First-principles data

amorphous ternary oxide containing indium and zinc in a mole ratio of 1 to 2, Zn atom (neighbours O at 1.89, 1.92 and 1.92 Å; nearest metal Zn at 3.06 Å; 2.65 Å from the defect) at an O vacancy (charge +2; the missing O was bonded to 1 In and 3 Zn; nearest metals In at 2.3 Å, Zn at 2.4 Å, Zn at 2.5 Å, Zn at 2.7 Å and Zn at 3.3 Å) by r2SCAN ΔSCF (remark: not checked against measurements; a learned potential made the glass; without the cell's charged background, about 0.2 eV higher per unit of positive charge) → core-level Zn 2p binding-energy shift (relative to its element's mean in the defect-free film) 0.65 eV
bare RuAl(110), surface Ru atom (bonded to 6 Al and 4 Ru, and to Si of the adsorbate; level with the adsorbate-free surface's top heavy atom) beside reacted SiI4 (split into ISi (on Ru) and 3 × I (on Ru)), coverage 1.00 per nm² by PBEsol ΔSCF on r2SCAN+rVV10 geometries (remark: its lab check passed, but had no case like this; its calibration, in a metal, may not carry over; other products may be lower) → core-level Ru 3d5/2 binding energy (from the Fermi level, calibrated to one measured line) 278.81 eV